Calculated properties

Compound, Symmetry, Case, Theory, Remark, Energy relative to the R3m order with 14% unlike pairs [meV/atom]
GaAl3BAs5, R3m, R3m atomic arrangement with 21% mixed pairs, HSE, -, 4.764
InGaAl3Sb5, R3m, R3m order with 7% unlike pairs, HSE, doubtful: it includes the strain energy of another functional's geometry, 0.674